{"compound": "cubic scandium sesquioxide", "system": "H_{O} center", "method": "DD-RSH-CAM", "r_min(H–Sc), charge state q = +1 [Å]": 2.18, "Δr(H) from the lattice site, q = +1 [Å]": 0.05, "r_min(H–Sc), charge state q = 0 [Å]": 2.06, "Δr(H) from the lattice site, q = 0 [Å]": 0.19, "r_min(H–Sc), charge state q = -1 [Å]": 2.00, "Δr(H) from the lattice site, q = -1 [Å]": 0.50}